Calculated properties

Pb3Te2Br2 (space group C2/m) was studied in MACE-MPA-0 (machine-learned potential) (remark: without LO-TO splitting), where its maximum zone-center phonon frequency (no LO-TO splitting) equals 112 cm^-1.
Within PBEsol, CdTaNO2 (space group P4mm) (remark: without LO-TO splitting) is found to have a maximum zone-center phonon frequency (no LO-TO splitting) of 714 cm^-1.